Computed values

We ran PBE on SnGeSiCO₈ [Imm2, #44] (remark: doubtful) and found that its hole effective mass m_h* harmonically averaged over directions is 2.975 m_e.

We ran PBEsol on NbVNi6 [C2/m] (-1% uniaxial strain along [001]) and found that its DOS near E_F (about ±0.2 eV) is 0.531 states/eV per atom, its strain energy is 0.607 meV/atom and its tension-positive uniaxial stress is -1.642 GPa.

When ordered Sn₀.₅Ge₀.₅O₂ [Pnc2, #30] (-1.5% biaxial strain in the (001) plane) is calculated with rigid-ion Morse (force field), the V/N is 10.5 A^3/atom.

We ran PBE on ordered Mg₀.₅Zn₀.₅O [P3m1, #156] (+1.5% biaxial strain in the (0001) plane) and found that its lattice strain Δd/d_0 of the (0001) planes is -1.651 %.

When W2CrS6O3 [Cmmm] is calculated with PBE, the DOS near E_F (about ±0.4 eV) is 0.422 states/eV per atom, the spin polarization near the Fermi level is 34.58 % and the largest atomic spin magnetic moment is 3.063 μB.

We ran PBE on ordered Ga₀.₇₅Al₀.₂₅P [R3m, #160] (+1.2% biaxial strain in the (0001) plane) and found that its a-axis length is 3.940 angstrom, its c-axis lattice parameter is 75.86 angstrom, its calculated density is 3.518 g/cm³, its average nearest-neighbor distance ⟨d_NN⟩ is 2.385 angstrom, its shortest Ga–neighbor distance in the first coordination shell is 2.384 angstrom and its longest Ga–neighbour distance in the first coordination sphere is 2.405 angstrom.

We ran RPBE on CdHgMg₂Se₄ [Pmm2, #25] (+4.5% shear strain between [010] and [100]) and found that its strain energy is 1.745 meV/atom and its tangential stress is 0.421 GPa.

When ordered W₀.₂₅Mo₀.₇₅S₂ [P6̄m2, #187] is calculated with HSE06@PBE, the theoretical bandgap energy is 1.38 eV.